Crystal & Symmetry & Case & Functional & Remark & Result \\
\hline
α-cristobalite SiO2(101) with 4.9 Q³ silanols/nm² & - & surface O atom (bonded to Si, and to Sb of the adsorbate; 0.4 Å below the adsorbate-free surface's top heavy atom) beside the adsorbed product of the step O-H* + SbBr3 → O-SbBr2* + HBr, surface concentration Γ = 0.61 nm⁻² & r²SCAN+rVV10 & the product may have lower forms & bond length O-Si 1.60 Å; bond length O-Sb (to the adsorbate) 1.93 Å \\
SiCl3CH3* → SiCl2CH3* + Cl* on Co/Si-terminated CoSi2(110) & - & - & RPBE//rev-vdW-DF2 & - & energy of the transition state relative to the gas-phase reactant 1.26 eV \\
slab model of the orthorhombic Pca21 ZrO2 (001) surface (free-standing, 6 cation layers) & - & polar axis c, 1×2 cell, with 2 × (OH⁻ added on the positive face and H⁺ added on the negative face), doped with 1 La for Zr and 1 interstitial H per 53 Å² cell, dopants in the middle layers & r²SCAN on r²SCAN+rVV10 geometries & not checked against measurements; includes a rearrangement of a face; sensitive to the arrangement of H; its sign can depend on which middle layer the dopants took & change on doping in the vacuum-level step (polarization's positive face minus polarization's negative face) -1.05 eV \\
rutile GeO2 & P42/mnm & F on O's site next to a vacancy of O, charge 0, spin 1/2, about C2v symmetry, nucleus: O with 3 Ge at 1.88 to 1.89 Å, 4.37 Å from the atom with the most spin, mean of 4 alike & DD-PBE0 on HSE06 geometries & - & isotropic ¹⁷O hyperfine coupling a -7.74 MHz; axial ¹⁷O hyperfine coupling b (A∥ = a + 2b) -0.82 MHz; quadrupole coupling eQVzz/h of ¹⁷O 7.82 MHz; net spin on the atom (in its Voronoi cell) 0.005 electrons \\
gaseous triplet CuH(SiHCl2)(hfac) & - & hfac: hexafluoroacetylacetonate & ωB97X-D3(BJ) & a species has a lower, rearranged form; a species is a high-lying triplet, not what would really form & dipole moment 1.60 D \\
GaP & - & nearest-neighbor Si(Ga)–Te(P) pair, charge +1, spin 1/2, about C3v symmetry, nucleus: P with 4 Ga at 2.36 Å, 5.52 Å from the atom with the most spin, mean of 3 alike & HSE06 & this charge is never the stable one & net spin on the atom (in its Voronoi cell) 0.011 electrons; net s spin on the atom (in its PAW sphere) 0.002 electrons; net p spin on the atom (in its PAW sphere) 0.005 electrons \\
SiO2/Si(001) stack compressed biaxially by 1.5% & - & Si atom (bonded to 1 O at 1.62 Å and 3 Si at 2.31 to 2.32 Å; bonded to the added O; 8.7 Å into the Si from the other interface) at interstitial O (charge 0; 8.1 Å into the Si from the interface) in a stack & HSE06 & one small model of the interface & intrinsic-atomic-orbital (IAO) charge of Si (ground state) 0.57 e \\
product complex of the vapor-phase ligand redistribution BHBr2 + AlH3 → BH2Br + AlH2Br & - & multiplicity: singlet & r²SCAN-D4//ωB97X-D3(BJ) & not checked against measurements & enthalpy at 298 K relative to the separated reactants -238.8 kJ/mol \\
SeZn & - & Sn(Zn), total magnetic moment 0 μB for q = +2 and 1 μB for q = +1 & HISS + one-dimensional multiphonon theory with HSE06 coupling & from an extrapolated curve; other routes probably dominate; such values missed their lab check badly, and real capture can be far faster & direct multiphonon capture cross-section at 300 K (electron capture at charge +2) 4.6e-16 cm² \\
Mo at the coincidence interface of Cu(111) with bcc Ta(110) & - & one solute atom per 0.78 nm², matched at 14:10 surface cells, rotated by 10.2°, Ta strained by 3.1% and -2.7% & RPBE & the same calculation in r2SCAN missed its lab check; an idealized interface, with no sites tried inside the Ta; the conductor would break within itself first & Rice-Wang change in the work of separation per solute atom (negative if embrittling) (solute on the Ta fracture surface) 0.49 eV \\
H2O adsorbed at Ru(0001) with 3.1 nm⁻² of pre-adsorbed Me-amd & - & 1.59 nm² cell, Me-amd: N,N'-dimethylacetamidinate & optB88-vdW//rev-vdW-DF2 & the same calculation in rev-vdW-DF2 missed its lab check on clean surfaces; the clean surface's cell may differ in width & change in adsorption energy from the clean surface (positive if weaker) 0.11 eV \\
InGaZnO4 glass & - & reaction In-O + HBr → In-Br + H-O of one molecule with one In-O bond, mean of representative bonds, n = 3 & r²SCAN+rVV10 & this method missed its lab check on reaction energies; a learned potential made the glass; the search is unsure in glasses with a metal; at some sites the attacked bond doesn't fully break & reaction energy (from the free gas and the empty glass, negative if favourable) 1.56 eV \\
amorphous indium gallium zinc oxide with an atomic ratio of In:Ga:Zn = 5:1:3 & - & In atom (bonded to 5 O; 2.87 Å from the defect) at an O vacancy holding two H (charge 0; as two H on metals; the missing O was bonded to 2 In, 1 Ga and 1 Zn; nearest metals Zn at 2.1 Å, Ga at 2.1 Å, In at 2.2 Å, In at 2.3 Å and In at 3.4 Å) & LAK on r²SCAN geometries & such values missed their lab check, which had only other elements; a learned potential made the glass; the sign means little, as η is near 1 & quadrupole coupling C_Q of ¹¹⁵In -220 MHz \\
zircon-type O4SiZr & - & N(O), spin-polarized, total moment 1 μB at charge state +2 and 0 μB at charge state +1, not the lowest-energy structure but a metastable one at charge state +1 & HSE06 & one charge is never the lowest (negative U); the same atoms are lower as another defect & transition level above valence band (+2/+1) 1.49 eV; transition level below conduction band (+2/+1) 4.97 eV \\
4H-CSi & - & nearest-neighbor Mg(Si)–Mg(Si) pair, hk configuration on the Si sublattice, M = 3 μB (q = -1) and 2 μB (q = -2), metastable geometry in the -2 charge state & r2SCAN & the spin is unsure; the pair isn't bound at some charges; such values missed their lab check & relaxation energy (charge -1, from the geometry of charge -2) 0.18 eV; Huang Rhys factor (charge -1, from the geometry of charge -2) 2.5; effective phonon energy (charge -1, along the -1/-2 configuration coordinate) 50 meV; relaxation energy (charge -2, from the geometry of charge -1) 0.24 eV; Huang Rhys factor (charge -2, from the geometry of charge -1) 3.5; effective phonon energy (charge -2, along the -1/-2 configuration coordinate) 54 meV \\
single Co adatom on 1.5% biaxially tensile-strained Au(111) & - & - & RPBE & the same calculation in r2SCAN+rVV10 missed its lab check on metal adatoms & adsorption energy from the free atom (negative if bound) -2.430 eV \\
initially bare Si(100), with buckled dimers (p(2×2)), then modified (added Br: 6.8 per nm²) & - & recoil ejection of SiBr from the surface, kick along the outward normal to the group SiBr as a whole, which has 3 Si-Si bonds to the surface and whose Si lies 2.10 Å below the highest atom, 1.18 nm² cell at 0 K & r²SCAN+rVV10 on r²SCAN geometries & the same calculation in r2SCAN missed its lab check on differences between elements' cohesive energies & frozen-atom removal energy (to take neutral SiBr far away with every atom frozen) 6.52 eV \\
monoclinic HfO2 & P21/c & Pd on Hf's site, charge +2, spin 1, about C1 symmetry, nucleus: Pd with 6 O at 1.94 to 2.10 Å, part of the defect, 2.0 Å from the atom with the most spin & r²SCAN on HSE06 geometries & transition-metal guests' couplings missed their lab check; the orbital term is left out, and may be large & axial ¹⁰⁵Pd hyperfine coupling b (A∥ = a + 2b) 3.31 MHz \\
AsGa & - & Ta(i), charge +1, spin 1, about C3v symmetry, nucleus: Ga with 4 As at 2.38 to 2.55 Å and 1 Ta at 2.69 Å, 2.69 Å from the atom with the most spin, mean of 3 alike & HSE06 & - & net spin on the atom (in its Voronoi cell) 0.045 electrons; net s spin on the atom (in its PAW sphere) -0.004 electrons; net p spin on the atom (in its PAW sphere) 0.001 electrons; net d spin on the atom (in its PAW sphere) 0.030 electrons \\
MgAl2O4 glass & - & reaction Al-O + HF → Al-F + H-O of one molecule with one Al-O bond, final state for a typical Al–O bond (1.74 Å), Al coordinated by 4 O, leaving O coordinated by 2 Al and 1 Mg, angles to the bond 94° and 122° & r²SCAN+rVV10 & a learned potential made the glass; other bonds change too; the molecule falls apart with no barrier; the attacked bond doesn't fully break & Bader charge of the attacked Al 2.51 e; Bader charge of the leaving O -1.50 e; Bader charge of the molecule's F -0.90 e; Bader charge of the transferred H 0.64 e \\
beta-N4Si3 & P63/m & nearest-neighbor O(N)–V(N) pair, at N sites with 3 Si neighbors (average 1.73 Å) and 3 Si neighbors (average 1.74 Å), spin moment 1 μB in the -1 charge state and 0 μB in the -2 charge state & DD-r²SCAN & such values missed their lab check & emission width at 0 K (electron capture at charge -1) 0.49 eV; emission width at 0 K (hole capture at charge -2) 0.58 eV \\
the gas-phase abstraction MoO2(acac)2 + OH → MoO2(CH3C(O)CHC(CH2)O)(acac) + H2O & - & acac: acetylacetonate & r²SCAN-D4//ωB97X-D3(BJ) & the same calculation in ωB97M-V missed its lab check on transition metals' reaction enthalpies & reaction enthalpy at 298 K -110.6 kJ/mol \\
amorphous phase of Ru50Nb50 & - & melt-quenched, static structure & LDA + Kubo-Greenwood on PBEsol geometries & the same calculation in r2SCAN missed its lab check on glasses; a learned potential made the glass & residual resistivity 115 μΩ cm \\
non-crystalline In-Ga oxide of metal composition In:Ga = 1:2 & - & O atom (bonded to 2 In and 1 Ga; 3.46 Å from the defect) at an O vacancy holding one H (charge -1; as H on metal; the missing O was bonded to 1 In and 2 Ga; nearest metals Ga at 1.7 Å, Ga at 1.9 Å, In at 2.2 Å, In at 3.2 Å and Ga at 3.5 Å) & LAK on r²SCAN geometries & such values missed their lab check; a learned potential made the glass; the structure isn't a minimum in HSE06; metals trap two of the electrons, and in HSE06 such forms are almost never as stable as charge +1 & quadrupole coupling C_Q of ¹⁷O 4.82 MHz \\
gas-phase ligand exchange via proton transfer TaBr5 + (CH3)2NNH2 → Ta(CH3N(CH3)NH)Br4 + HBr & - & - & transition-state theory with Eckart tunneling on ωB97M-V//ωB97X-D3(BJ) & this method missed its lab check on rates; overstated, as the saddle lies below the reactants & log10 of the reaction probability per collision (100 °C, high-pressure limit) -5.3; log10 of the reaction probability per collision (200 °C, high-pressure limit) -5.5; log10 of the reaction probability per collision (300 °C, high-pressure limit) -5.6; log10 of the reaction probability per collision (400 °C, high-pressure limit) -5.7 \\
the reaction CH3CH(CH3)OH* → CH3C(CH3)OH* + H* on Mo(110) precovered with 1.1 PhMe per nm² & - & 1.75 nm² cell & optB88-vdW//rev-vdW-DF2 & the same calculation in rev-vdW-DF2 missed its lab check on clean surfaces' barriers; any barrier to entering the layer is left out & energy of the transition state relative to the gas-phase reactant -0.05 eV \\
an O vacancy near the interface of amorphous SiO2 on β-Ga2O3(-201) & - & 6.1 Å into the β-Ga2O3 from interface 1, total charge 0, reaction: the O vacancy + H2 → 2 H on its cations & r²SCAN+rVV10 + transition-state theory with a kT/h prefactor & one path at one site in one model; the H2 is bound to the site; not checked against measurements & log10 of the zero-point-corrected reverse rate per second (at 125 °C) -7.3; log10 of the zero-point-corrected reverse rate per second (at 400 °C) 1.2 \\
Al3Hf & I4/mmm & freestanding (101) thin film (t = 2.96 nm), tI8 D0₂₂ lattice, 33-layer slab cut 0.90 Å above the next Al layer, Al termination top and bottom, at 300 K, current parallel to [010] & PBEsol + non-self-consistent spin-orbit coupling on rescaled r²SCAN geometries & not checked against measurements; partly reconstructed from the ideal cut & ballistic conductance per width 15.7 G₀/nm; ballistic conductance per cross-sectional area 0.412 ×10¹⁵ S/m²; ratio to the bulk's ballistic conductance per area 0.803; ratio to the bulk's conductivity (at the same constant relaxation time) 0.678 \\
non-crystalline Ga-Zn oxide of metal composition Ga:Zn = 2:1 & - & O atom (bonded to 2 Ga and 1 Zn; 2.77 Å from the defect) (the higher in shift of 2 such) at interstitial H (charge -1; as H on metal; nearest metals Ga at 1.6 Å, Ga at 2.7 Å, Zn at 3.0 Å, Zn at 3.0 Å and Ga at 3.1 Å) & r2SCAN & not checked against measurements; a learned potential made the glass; usually not the lowest form at this charge; without the cell's charged background, about 0.2 eV higher per unit of positive charge; with the core hole its sign may differ & initial-state O 1s binding-energy shift (relative to its element's mean in the defect-free film) -0.22 eV; initial-state O 1s binding-energy shift (relative to the same atom without the defect) -0.18 eV \\
AlN & - & nearest-neighbor Zr(Al)–V(N) pair, charge -1, spin 1/2, about Cs symmetry, nucleus: Al with 3 N at 1.92 to 1.95 Å, 2.85 Å from the atom with the most spin, mean of 2 alike & HSE06 & the isotropic part lacks core polarization & isotropic ²⁷Al hyperfine coupling a 199 MHz; axial ²⁷Al hyperfine coupling b (A∥ = a + 2b) 14.1 MHz \\
polar orthorhombic (Pca21) Hf0.5Zr0.5O2 with Ce on 12.5% of the cation sites & - & (001) film at +2% biaxial strain, one quasi-random Hf14Zr14Ce4O64 cell, lowest unconstrained path found for polarization reversal in 32 formula units & r²SCAN+rVV10 & not checked against measurements; the path passes a structure below both polar states & switching barrier 13.0 meV per formula unit \\
BiSbTe3 & P2/m & Co on Sb's site, an ordered alloy & r²SCAN+rVV10 & - & distance from the Co atom to its nearest neighbour, Te (charge -2) 2.70 Å; displacement of the Co atom from the lattice site (charge -2) 0.06 Å \\